First-principles data

r2SCAN gives Cs$_{2}$PdSe$_{2}$ (Immm) (on the lattice of Cs2PdS2) a mean nearest-neighbor separation of 2.888 Å and a mean distance between the selenium site and the 2 closest atoms of 2.472 Å.
PBEsol gives VFeCoSi (F-43m) (on the lattice of VFeCoGa) a mean nearest-neighbor separation of 2.453 Å and a mean distance between the silicon site and the 8 closest atoms of 2.453 Å.